formula & space group & system & functional & remark & mean outward NN displacement Δr around the defect [angstrom] & maximum host-atom displacement Δr$_{max}$ [angstrom] \\
\hline
Pd$_{5}$Cu$_{4}$ & I4/mmm & neutral palladium monovacancy (next to 6 Cu and 6 Pd), calculated in a cell of 27 atoms & r²SCAN & - & -0.035 & 0.260 \\
TiIrCoAl & P4mm & neutral cobalt monovacancy, calculated in a cell of 32 atoms & r²SCAN & - & -0.050 & 0.086 \\
MgMn$_{2}$P$_{2}$O$_{8}$F$_{2}$ & P1 & neutral phosphorus monovacancy (site 2 of 2), calculated in a cell of 30 atoms & HSE & doubtful & 0.000 & 0.951 \\
BaN$_{3}$Cl & P2$_{1}$/m & neutral antisite nitrogen on the chlorine sublattice, calculated in a cell of 30 atoms & HSE & - & -0.035 & 0.131 \\
Pt$_{2}$PdAl & Fmmm & neutral antisite palladium on the platinum sublattice (12-fold site), calculated in a cell of 32 atoms & r²SCAN & - & 0.001 & 0.011 \\
MgY$_{2}$GeO$_{6}$ & R$\bar{3}$ & neutral magnesium monovacancy, calculated in a cell of 40 atoms & r²SCAN & - & 0.080 & 0.302 \\
SnSi5 & P3m1 & neutral Si-on-Sn antisite (site 2 of 2), 36-atom cell & r²SCAN & - & -0.182 & 0.183 \\
VMnFeCo & F$\bar{4}$3m & neutral antisite cobalt on the vanadium sublattice, calculated in a cell of 32 atoms & r²SCAN & doubtful & -0.039 & 0.042 \\